compound; space group; method; result
ordered Hg₀.₅Cd₀.₅Se; No. 31; DFT (r2SCAN); r2SCAN band gap without spin-orbit coupling 0.19 eV
KLi₂Cu₂As₂; No. 166; DFT (r2SCAN); highest-frequency As NQR line 35.1 MHz
VRhGa; No. 194; DFT (r2SCAN); "reflectivity (450 nm) 58 %; reflectivity (550 nm) 61 %; reflectivity (633 nm) 62 %; reflectivity (650 nm) 62 %"
TeO2; Fdd2; DFT (r2SCAN); electron effective mass 0.70 m₀
Sr₂La₂CuMnO₈; No. 12; r2SCAN+U; "magnitude of the Mn quadrupole coupling constant 24.5 MHz; highest-frequency Mn NQR line 7.04 MHz"
SrYAgS₃; No. 63; r2SCAN shifted to the HSE06 gap; "a-axis refractive index at 589 nm 2.57; refractive index along the b axis at 589 nm 2.52; real part of the refractive index for E ∥ c at 589 nm 2.54"
CsPdRhF₆; No. 74; DFT (r2SCAN); "me*[100] 0.86 m₀; electron mass parallel to the c-axis 29 m₀; electron effective mass along b 49 m₀"
YCuGa₅; No. 123; DFT (r2SCAN); "n(Y 4d) per atom summed over filled states 2.5; normalized first moment of the occupied Y 4d projected density of states about EF -3.09 eV; n(Cu 3d) per atom summed over filled states 9.6; normalized first moment of the occupied Cu 3d projected density of states about EF -4.15 eV; n(Ga 4s) per atom summed over filled states 1.1; normalized first moment of the occupied Ga 4s projected density of states about EF -6.43 eV"
PtSe₂; No. 63; DFT (r2SCAN); "PDOS(EF) of platinum 5d orbitals per eV per atom of Pt 0.24; PDOS(EF) of selenium 4p orbitals per eV per atom of Se 0.28"
Nb₂NiGe₂; No. 12; DFT (r2SCAN); "mean Nb Bader volume 15.1 Å³; mean Ni Bader volume 12.6 Å³; mean Ge Bader volume 16.4 Å³"
CeNiRuGe₂; No. 129; DFT (r2SCAN); total magnetic moment per atom 0.0 μB/atom
TaCo₃Zn₂; No. 65; DFT (r2SCAN); "density of states at the Fermi energy including spin-orbit interaction 0.30 per eV per atom; E_coh (SOC) 4.18 eV atom⁻¹"